When trigonal In2Bi2Se5 (No. 164) is calculated with DFT-LDA, the volume is 25.7 Å³ per atom.

When orthorhombic ordered NaCuS0.5Se0.5 (No. 38) is calculated with MACE-MPA-0+D3(BJ) (machine-learned potential), the formation energy is -0.57 eV per atom.

When TiNbAu (P4/nmm) (+2.4% uniaxial strain along [100], other dimensions held) is calculated with GGA-PBEsol, the computed band gap is 0.00 eV.

When orthorhombic ordered Sn0.2Ge0.4Si0.4 (No. 44) is calculated with optPBE-vdW, the formation energy is 0.09 eV per atom.

We ran DD-r2SCANH on orthorhombic B4P2AsSb (No. 25) (at p = 20 GPa) and found that its computed band gap is 1.20 eV.

When orthorhombic ordered Hf0.25Zr0.75 (No. 25) is calculated with r²SCAN, the density of states within about 0.2 eV of the Fermi level is 0.824 states/eV per atom, the Drude plasma energy (mean over directions) is 3.878 eV and the resistivity times mean free path, ρλ (mean over directions) is 15.71 10⁻¹⁶ Ω m².

When Hf2CO (P4/nmm) (on the lattice of Hf2CN) is calculated with r²SCAN, the mean distance to the nearest neighbour is 2.239 Å and the mean distance from the O site to its 6 nearest neighbours is 2.309 Å.

When trigonal Zr2NbC2N (No. 164) is calculated with AM05 (remark: doubtful: it includes the strain energy of another functional's geometry), the formation energy is -1.16 eV per atom.